Simulation summary

Task: estimate the DFT-r2SCAN result for orthorhombic YAuGa₄ in Cmcm, no. 63.
Answer: colour CIELAB (L*) 84, colour CIELAB (a*) 1, colour CIELAB (b*) -1 and colour CIELAB (C*) 1

Q: What does r2SCAN+rVV10 give for rhombohedral Y₈GeAs₃Te₄ in R3̄m, no. 166?
A: The colour CIELAB (L*) is 61, the colour CIELAB (a*) is 2, the colour CIELAB (b*) is -4 and the colour CIELAB (C*) is 5.

Task: estimate the DFT-r2SCAN result for MoAlB MAB phase in Cmcm, no. 63.
Answer: colour CIELAB (L*) 73, colour CIELAB (a*) -1, colour CIELAB (b*) -5 and colour CIELAB (C*) 5

Q: What does DFT-r2SCAN give for Ba2Au4ZnGe3 in P-4m2?
A: The colour CIELAB (L*) is 79, the colour CIELAB (a*) is -5, the colour CIELAB (b*) is 4 and the colour CIELAB (C*) is 6.

Task: estimate the DFT-r2SCAN result for YSc3Ga4 in P4/mmm.
Answer: colour CIELAB (L*) 81, colour CIELAB (a*) 0.00, colour CIELAB (b*) -1 and colour CIELAB (C*) 1

Task: estimate the DFT-r2SCAN result for tetragonal MnCo₃ in I4/mmm, no. 139.
Answer: colour CIELAB (L*) 81, colour CIELAB (a*) 0.00, colour CIELAB (b*) 5 and colour CIELAB (C*) 5

Task: estimate the DFT-r2SCAN result for trigonal Ti₂FeCo₃ in P3̄m1, no. 164.
Answer: colour CIELAB (L*) 78, colour CIELAB (a*) 1, colour CIELAB (b*) 0.00 and colour CIELAB (C*) 1

Q: What does DFT-r2SCAN give for orthorhombic ScIr₆Ga₅ in Cmmm, no. 65?
A: The colour CIELAB (L*) is 72, the colour CIELAB (a*) is 3, the colour CIELAB (b*) is 1 and the colour CIELAB (C*) is 4.

Task: estimate the DFT-r2SCAN result for tetragonal NbV₂Ru in P4/mmm, no. 123.
Answer: colour CIELAB (L*) 84, colour CIELAB (a*) 1, colour CIELAB (b*) 5 and colour CIELAB (C*) 5

Q: What does DFT-r2SCAN give for BaIn2GaGe in Imm2?
A: The colour CIELAB (L*) is 81, the colour CIELAB (a*) is 1, the colour CIELAB (b*) is -3 and the colour CIELAB (C*) is 3.

Task: estimate the DFT-r2SCAN result for orthorhombic Mg₃Au₂Ga₃ in Cmcm, no. 63.
Answer: colour CIELAB (L*) 83, colour CIELAB (a*) 4, colour CIELAB (b*) -2 and colour CIELAB (C*) 4

Task: estimate the r2SCAN+rVV10 result for orthorhombic In₂BiTe in Cmcm, no. 63.
Answer: colour CIELAB (L*) 81, colour CIELAB (a*) -3, colour CIELAB (b*) 3 and colour CIELAB (C*) 5

Q: What does DFT-r2SCAN give for orthorhombic Sc₂ZrNi₄Si₄ in Immm, no. 71?
A: The colour CIELAB (L*) is 76, the colour CIELAB (a*) is -3, the colour CIELAB (b*) is 5 and the colour CIELAB (C*) is 6.

Q: What does DFT-r2SCAN give for hexagonal Cu₆ZnIn in P6̄m2, no. 187?
A: The colour CIELAB (L*) is 90, the colour CIELAB (a*) is 3, the colour CIELAB (b*) is 21 and the colour CIELAB (C*) is 21.

Task: estimate the DFT-r2SCAN result for tetragonal Pt₂CoGa in I4/mmm, no. 139.
Answer: colour CIELAB (L*) 79, colour CIELAB (a*) -1, colour CIELAB (b*) 1 and colour CIELAB (C*) 2

Q: What does DFT-r2SCAN give for orthorhombic Y₂Rh₄Ge₃ in Cmce, no. 64?
A: The colour CIELAB (L*) is 77, the colour CIELAB (a*) is -2, the colour CIELAB (b*) is 2 and the colour CIELAB (C*) is 2.